Calculated properties

PET-MAD-S 1.6 (machine-learned potential) run on ordered Ba0.1Sr0.1Ca0.8 [P4/m], neutral interstitial H, 30-atom supercell, referenced to the pure elements finished: defect formation energy = -0.66 eV
GGA-PBEsol run on GeSi5 [P3m1] finished: calculated E_g^dir = 1.351 eV
LDA run on Mg4H2O5 [P-3m1], nanosheet, 1-layer slab finished: electron affinity (EA) = 1.18 eV
HSE06@PBE run on GaBAsSb [R3m] finished: calculated VBM–CBM gap = 1.21 eV
PET-OMAD-S (machine-learned potential) run on cubic antiperovskite Ba3NBi finished: E_form = -0.80 eV atom⁻¹
GGA-PBE run on LaNiGa2 (100) surface [Cmmm], film thickness 8.5 Å finished: work function = 3.69 eV
LDA run on Cd3ZnS4 [Cm] finished: electron effective mass = 0.11 mₑ
r2SCAN+SOC run on CuAl3 [P4/mmm] finished: near-Fermi-level density of states (DOS, window half-width ≈ 0.4 eV) = 0.320 states/eV per atom